Calculated properties

| Compound | Theory | E_f [eV atom⁻¹] |
|---|---|---|
| wolframite-type ScTaO4 | SevenNet-0 (machine-learned potential) | -3.24 |